Computed values

crystal; symmetry; case; functional; remark; result
monoclinic hafnium oxide; -; vanadium dopant on a Hf site, charge +2, spin 1/2, about C1 symmetry, nucleus: O with 1 V at 1.73 Å and 2 Hf at 2.25 to 2.44 Å, 2.58 Å from the atom with the most spin; HSE06; a lower, rearranged state exists; "¹⁷O isotropic hyperfine coupling constant -5.48 MHz; axial component of the ¹⁷O hyperfine tensor, (A∥ − A_iso)/2 -4.89 MHz; ¹⁷O NQCC -1.83 MHz; EFG asymmetry (Vxx − Vyy)/Vzz 0.66; ∫(ρ↑ − ρ↓) dV over the atom's Voronoi cell 0.027 electrons; local s-channel spin population (PAW-sphere projection) 0.001 electrons"
monoclinic ZrO2; P21/c; Te on O's site, charge +1, spin 1/2, on the O site with 3 Zr at a mean 2.09 Å, about C1 symmetry, nucleus: O with 4 Zr at 2.09 to 2.38 Å, 2.87 Å from the atom with the most spin; DD-PBE0 on HSE06 geometries; this charge is never the stable one; "¹⁷O isotropic hyperfine coupling constant -8.38 MHz; axial component of the ¹⁷O hyperfine tensor, (A∥ − A_iso)/2 -1.87 MHz; ¹⁷O NQCC -1.10 MHz; ∫(ρ↑ − ρ↓) dV over the atom's Voronoi cell 0.014 electrons"
α-alumina; -; Ca–F complex (CaAl–FO), charge +2, spin 1, about C1 symmetry, nucleus: O with 3 Al at 1.86 to 1.96 Å, 1 O at 2.13 Å and 1 Ca at 2.14 Å, 2.13 Å from the atom with the most spin, mean of 2 alike; HSE06; -; "¹⁷O isotropic hyperfine coupling constant -33.4 MHz; axial component of the ¹⁷O hyperfine tensor, (A∥ − A_iso)/2 -36.2 MHz; ¹⁷O NQCC -6.84 MHz; EFG asymmetry (Vxx − Vyy)/Vzz 0.26; ∫(ρ↑ − ρ↓) dV over the atom's Voronoi cell 0.433 electrons; local s-channel spin population (PAW-sphere projection) 0.011 electrons"